Simulation summary

Cr2Br5 in C2/c by DFT-PBE => formation energy from the elements -0.67 eV per atom
TaAlN2 in P-6 by MACE-MPA-0 (machine-learned potential) => formation energy from the elements -0.75 eV per atom